First-principles data

crystal & space group & system & method & result \\
\hline
Al2NP & Pmn2_1, #31 & +3% biaxial strain in the (001) plane & r2SCAN & a-axis length 3.527 angstrom; b-axis length 6.356 angstrom; c-axis lattice parameter 5.439 angstrom; mass per unit volume 2.695 g/cm^3; mean NN distance 2.044 angstrom; shortest Al–X distance (X in the first shell) 1.949 angstrom \\
ordered AlP0.5As0.5 & R-3m, #166 & +1.6% biaxial strain in the (0001) plane & r2SCAN & a-axis length 3.684 angstrom; c-axis lattice parameter 35.60 angstrom; mass per unit volume 3.807 g/cm^3; mean NN distance 2.572 angstrom; shortest As–X distance (X in the first shell) 2.615 angstrom; distance from As to its farthest first-shell neighbor 2.649 angstrom \\